Calculated properties

| compound | space group | case | theory | remark | result |
|---|---|---|---|---|---|
| CH3CH(CH3)OH adsorbed on Ir(111) with a precoverage of 7.8 CO nm⁻² | - | 1.03 nm² cell | rev-vdW-DF2 | this method missed its lab check on clean surfaces; the layer rearranges into a higher form than its reference, and a lower one may exist | adsorption energy (negative if bound) -0.51 eV; change in adsorption energy from the clean surface (positive if weaker) 0.35 eV |
| In-Ga-Zn oxide (amorphous, 1:2:1 metal atomic ratio) | - | O atom (bonded to 2 Ga and 1 Zn; 3.55 Å from the defect) at interstitial H (charge -1; as H on metal; nearest metals Zn at 1.6 Å, Zn at 1.8 Å, Zn at 2.9 Å, In at 3.3 Å and Ga at 3.5 Å) | LAK on r2SCAN geometries | such values missed their lab check; a learned potential made the glass; usually not the lowest form at this charge; includes a lasting rearrangement of the glass | quadrupole coupling C_Q of ¹⁷O 3.72 MHz |
| short-circuited capacitor of tetragonal P4mm PbZr0.5Ti0.5O3(001) with TiC(001) electrodes | - | 16 cation planes thick, ending in (Zr,Ti)O2 below and PbO above, ordered alloy, rock-salt TiC strained to fit the film, abrupt single-domain model, at the bottom electrode | PBEsol with a finer k-mesh on r2SCAN+rVV10 geometries | the same calculation in r2SCAN+rVV10 missed its lab check; the electrode is strained by up to 7.7%; carriers spilled into the film in r2SCAN+rVV10, so barriers and fields reflect a pinned band edge, not the interface; includes any change in the interface's bonding | change in the electron barrier on polarization switching (pointing away from the electrode minus toward it) 0.92 eV |
| clean AlAs(001)-c(4×4)β surface | - | reaction SiH4(g) → SiH3* + H* (dissociative adsorption) at the two atoms of one dimer (bare As and bare As), the dimer is the middle one of its block, 1.28 nm² cell | r2SCAN+rVV10 | other bonds change too | zero-point correction to the reaction energy (from the separated reactants to the product) 0.01 eV |
| W substituting for Si at the Σ9 (221)[1-10] symmetric tilt grain boundary in fluorite CoSi2 | - | one solute atom per 1.27 nm² | DFT-PBEsol | not checked against measurements | Rice-Wang change in the work of separation per solute atom (negative if embrittling) (solute left where the cleavage finds it) 1.98 eV |
| substitutional N on an O site near the amorphous Al2O3/amorphous InGaZn4O7 interface | - | 2.2 Å into the amorphous InGaZn4O7 from interface 1 | hybrid DFT (HSE06) | one site in one model; includes a wider rearrangement of the stack; this method missed its lab check | transition level above valence band of amorphous InGaZn4O7 (+5/+4) 1.15 eV; transition level above valence band of amorphous InGaZn4O7 (+4/0) 1.44 eV |
| diamond (C) | - | substitutional strontium dopant (Sr_{C}), charge +1, 3 unpaired electrons, no free-carrier scattering, 1e20 defects/cm³ | HSE06 (partly with r2SCAN force constants) + T-matrix and Boltzmann transport | the same calculation in r2SCAN missed its lab check on dopants that give free carriers; leaves out scattering by the defect's spin or reorientation; from a small supercell, whose images affect the defect strongly | lattice thermal conductivity at 300 K (free paths limited by boundaries to 20 nm) 60.7 W/(m K); lattice thermal conductivity at 300 K (free paths limited by boundaries to 100 nm) 155 W/(m K); lattice thermal conductivity at 300 K (free paths limited by boundaries to 1000 nm) 274 W/(m K) |
| Si at a Σ = 13 (510)[001] symmetric tilt GB in face-centred cubic Al | - | substituting for Al 1.5 Å from the boundary plane, one solute atom per 1.22 nm² | DFT (r2SCAN) | this method missed its lab check | segregation energy from a substitutional site in bulk Al (negative if bound) -0.31 eV |
| F-terminated monoclinic HfO2(001) (7.6 bridging F/nm²) | - | O atom (in C5HF6O2; bonded to C, and to Hf of the surface; one of 2 alike) of reacted hexafluoroacetylacetone (enol) (split into C5HF6O2 (on Hf) and H (on O)), coverage 0.95 per nm² | PBEsol ΔSCF on r2SCAN+rVV10 geometries | its lab check passed, but had no case like this; one of several forms of this termination; the surface is metastable, as it has a lower form; other products may be lower | core-level O 1s binding energy (from the vacuum level of the adsorbate-free surface, calibrated to one measured line) 537.87 eV; core-level O 1s binding-energy shift (relative to the substrate's own line) 1.35 eV |
| Si substituted at Co sites of the B20 CoSi(001)/Ti(0001) coincidence interface | - | one antisite atom per 1.15 nm², matched at 6:15 surface cells, rotated by 0°, Ti strained by 3.4% and -0.5% | RPBE | not checked against measurements; an idealized interface, with no sites tried inside the Ti; the partner has distorted; a lower, rearranged form isn't counted; the interface was relaxed in a higher electronic state | segregation energy from a substitutional site in bulk CoSi (negative if bound) (most stable site) -1.67 eV |
| zinc blende BP | F-43m | interstitial titanium (Ti_{i}), charge +1, 3 unpaired electrons, no free-carrier scattering | HSE06 (partly with r2SCAN force constants) + T-matrix and Boltzmann transport | the same calculation in r2SCAN missed its lab check on dopants that give free carriers; leaves out scattering by the defect's spin or reorientation | threshold defect concentration (lowering the lattice thermal conductivity at 300 K by 10%) 3.5e+18 cm⁻³; threshold defect concentration (lowering the lattice thermal conductivity at 300 K by 50%) 4.7e+19 cm⁻³ |
| M-phase (P21/c) ZrO2 (001) film with 6 layers of metal ions and vacuum on both sides | - | 2×1 cell, bare, doped with 2 Sc for Zr and 1 O vacancy per 54 Å² cell, dopants in the second cation layer | PBEsol on r2SCAN+rVV10 geometries | not checked against measurements; includes a move of the O vacancy to the surface | solution energy (taking up bixbyite Sc2O3 and giving off monoclinic ZrO2) 0.344 eV per Sc; change on doping in the vacuum-level step (face near the dopants minus far face) -1.25 eV |